Computed values

When dissolved Ni in NbSi2 (space group P6222) (rich limits set by the pure elements or spontaneous vacancies, ignoring other compounds) is calculated with DFT-r2SCAN (remark: not checked against measurements), the equilibrium activation energy of diffusion as an interstitial, from its most stable site (Nb-rich) is 2.89 eV and the equilibrium activation energy of diffusion as an interstitial, from its most stable site (Si-rich) is 2.24 eV.
We ran RPBE on r2SCAN geometries on gold impurity atoms dissolved in iridium monosilicide (IrSi) (space group No. 62) (rich limits from the elemental reference phases or the onset of spontaneous vacancy formation, neglecting secondary compound phases) (remark: not checked against measurements) and found that its equilibrium activation energy of diffusion as an interstitial, from its most stable site (Ir-rich) is 2.96 eV and its equilibrium activation energy of diffusion as an interstitial, from its most stable site (Si-rich) is 4.28 eV.